Simulation summary

Co in Fm-3m, No. 225, atomic Cl adsorbate on the (111)-oriented surface, step-bound Cl* with 2 Co of the edge row in its first shell, 1 Cl* per 7.3 Å of close-packed B step (triangular microfacet), unreconstructed vicinal (332), 11.3 Å terraces by r²SCAN+rVV10 on rescaled PBEsol geometries -> local magnetic moment on Cl 0.1 Bohr magnetons